Calculations on orthorhombic LiIr3 (Imm2) ((111) single crystal, transport along [10-1], fully diffuse surface scattering (p = 0)) with r²SCAN + a Boltzmann size-effect model (remark: not checked against measurements; its bulk resistivity comes from a calculation that missed its lab check) yield a square-wire resistivity at 295 K and 5 nm linewidth of 28.7 uOhm cm, a square-wire resistivity at 295 K and 10 nm linewidth of 22.2 uOhm cm and a square-wire resistivity at 295 K and 20 nm linewidth of 18.6 uOhm cm.